Computed values

Within transition-state theory on r2SCAN-D4//PBE0-D3(BJ), the gas-phase reaction Se(OEt)2 → Se(OH)(OEt) + C2H4 (remark: not checked against measurements) is found to have a log10 of the high-pressure rate constant in s⁻¹ (200 °C) of -9.9, a log10 of the high-pressure rate constant in s⁻¹ (300 °C) of -5.7 and a log10 of the high-pressure rate constant in s⁻¹ (400 °C) of -2.7.
Within transition-state theory on CCSD(T)//ωB97M-V, the gas-phase reaction Mo(O)Et4 → Mo(O)HEt3 + C2H4 (remark: not checked against measurements) is found to have a log10 of the high-pressure rate constant in s⁻¹ (200 °C) of 2.4, a log10 of the high-pressure rate constant in s⁻¹ (300 °C) of 4.2 and a log10 of the high-pressure rate constant in s⁻¹ (400 °C) of 5.5.
Within transition-state theory on ωB97M-V//PBE0-D3(BJ), the gas-phase reaction SnH3(NHtBu) → SnH2 + tBuNH2 (remark: not checked against measurements) is found to have a log10 of the high-pressure rate constant in s⁻¹ (200 °C) of -9.1, a log10 of the high-pressure rate constant in s⁻¹ (300 °C) of -5.1 and a log10 of the high-pressure rate constant in s⁻¹ (400 °C) of -2.4.
Within transition-state theory on r2SCAN-D4//PBE0-D3(BJ), the gas-phase reaction SeHEt → SeH2 + C2H4 (remark: not checked against measurements) is found to have a log10 of the high-pressure rate constant in s⁻¹ (200 °C) of -12.7, a log10 of the high-pressure rate constant in s⁻¹ (300 °C) of -8.2 and a log10 of the high-pressure rate constant in s⁻¹ (400 °C) of -5.0.
Within transition-state theory on PBE0-D3(BJ), the gas-phase reaction V(NiPr2)4 → V(NHiPr)(NiPr2)3 + propene (remark: not checked against measurements) is found to have a log10 of the high-pressure rate constant in s⁻¹ (200 °C) of -18.8, a log10 of the high-pressure rate constant in s⁻¹ (300 °C) of -13.2 and a log10 of the high-pressure rate constant in s⁻¹ (400 °C) of -9.3.
Within transition-state theory on PBE0-D3(BJ), the gas-phase reaction SnMe3(NiPr2) → SnHMe3 + iPrN=CMe2 (remark: not checked against measurements) is found to have a log10 of the high-pressure rate constant in s⁻¹ (200 °C) of -12.4, a log10 of the high-pressure rate constant in s⁻¹ (300 °C) of -7.9 and a log10 of the high-pressure rate constant in s⁻¹ (400 °C) of -4.7.
Within transition-state theory on ωB97M-V//PBE0-D3(BJ), the gas-phase reaction PH2(NHtBu) → PH + tBuNH2 (remark: not checked against measurements; the products need a change of spin) is found to have a log10 of the high-pressure rate constant in s⁻¹ (200 °C) of -12.2, a log10 of the high-pressure rate constant in s⁻¹ (300 °C) of -7.8 and a log10 of the high-pressure rate constant in s⁻¹ (400 °C) of -4.6.
Within transition-state theory on PBE0-D3(BJ), the gas-phase reaction ZnH(tBu) → ZnH2 + Me2C=CH2 (remark: not checked against measurements) is found to have a log10 of the high-pressure rate constant in s⁻¹ (200 °C) of -6.6, a log10 of the high-pressure rate constant in s⁻¹ (300 °C) of -3.1 and a log10 of the high-pressure rate constant in s⁻¹ (400 °C) of -0.6.